With HISS, we obtain for O-site N near the a-Al$_2$O$_3$/a-InGaZnO$_4$ interface (0.6 Å from interface 2 on the amorphous InGaZnO$_4$ side) (remark: one site in one model; the glass itself may hold the carrier; the same calculation in HSE06 missed its lab check) a (+1/0) charge transition level above the a-InGaZnO$_4$ VBM of 2.57 eV and a (0/-1) charge transition level above the a-InGaZnO$_4$ VBM of 2.91 eV.